Ba deposited on GaN (10-10) was studied in r2SCAN meta-GGA, where its interface energy equals 0.30 J/m².
Within r2SCAN meta-GGA, NbZn3 deposited on 6H-SiC (0001) is found to have an interface energy of 1.75 J/m².
LaOs2 deposited on ZnO (10-10) was studied in r2SCAN meta-GGA, where its interface energy equals -3.17 J/m².
ZrMo2 deposited on H-terminated diamond (111) was studied in r2SCAN meta-GGA, where its interface energy equals 1.39 J/m².
CoAl deposited on InP (110) was studied in r2SCAN meta-GGA, where its interface energy equals 1.44 J/m².
ScRh deposited on AlAs (110) was studied in r2SCAN meta-GGA, where its interface energy equals 0.59 J/m².
TiGa3 on AlN(0001) was studied in r2SCAN meta-GGA, where its interface energy equals 1.80 J/m².
TiTe deposited on 6H-SiC (000-1) was studied in r2SCAN meta-GGA, where its interface energy equals 1.48 J/m².
Within r2SCAN meta-GGA, VPt3 deposited on SiGe (001) is found to have an interface energy of -0.56 J/m².
MgB2 deposited on GaN (10-10) was studied in r2SCAN meta-GGA, where its interface energy equals 1.01 J/m².
TiNi3 deposited on c-BN (001) was studied in r2SCAN meta-GGA, where its interface energy equals 4.01 J/m².
Within r2SCAN meta-GGA, Rh2Si deposited on AlGaN2 (0001) is found to have an interface energy of 1.79 J/m².